- ClF3 adsorbed on aminated monoclinic HfO2(001), with 3.8 bridging NH2 and 3.8 bridging OH per nm², adsorbed as the whole molecule, 0.95 per square nanometre: rev-vdW-DF2//r2SCAN+rVV10 (remark: not checked against measurements; the surface is metastable, as it has a lower form; at best metastable, as a reacted form is lower in r2SCAN+rVV10) adsorption energy (negative if bound) -0.79 eV
- SiH2I2 adsorbed on Si-terminated CoSi2(111) precovered with 6.3 CH2CHCH2 per nm², 1.12 nm² cell: r2SCAN+rVV10//rev-vdW-DF2 (remark: the same calculation in rev-vdW-DF2 missed its lab check on clean surfaces; the surface itself rearranges; the search may have missed a lower arrangement of the layer) adsorption energy (negative if bound) -0.49 eV, change in adsorption energy from the clean surface (positive if weaker) 0.04 eV
- atomic I coadsorbed with a pre-existing O adlayer (13.0 atoms nm⁻²) on Al-terminated RuAl(100), A = 1.07 nm²: rev-vdW-DF2 (remark: this method missed its lab check on clean surfaces; the surface itself rearranges; the layer rearranges into a lower form than its reference; the layer has a lower arrangement that the search missed; may include a further rebuilding of the surface) adsorption energy (negative if bound) -2.49 eV
- Ru(acac)2(CO)2 adsorbed on Ru(0001) precovered with 15.7 Zn per nm², 1.59 nm² cell, acac: acetylacetonate: r2SCAN+rVV10//rev-vdW-DF2 (remark: the same calculation in rev-vdW-DF2 missed its lab check on clean surfaces) adsorption energy (negative if bound) -0.67 eV
- WO2Cl2 adsorbed on Si-terminated tetragonal WSi2(112) precovered with 12.1 O per nm², 1.24 nm² cell: RPBE//rev-vdW-DF2 (remark: the same calculation in rev-vdW-DF2 missed its lab check on clean surfaces; the surface itself rearranges; the layer rearranges into a higher form than its reference, and a lower one may exist; an adsorbed state may be short-lived; it may split as it lands; may include a further rebuilding of the surface) adsorption energy (negative if bound) 0.86 eV, change in adsorption energy from the clean surface (positive if weaker) 2.31 eV
- CH3CH(CH3)OH adsorbed on Mo(110) already carrying 5.3 I adatoms per square nanometre, A = 1.12 nm²: rev-vdW-DF2 (remark: this method missed its lab check on clean surfaces) adsorption energy (negative if bound) -0.72 eV, change in adsorption energy from the clean surface (positive if weaker) 0.31 eV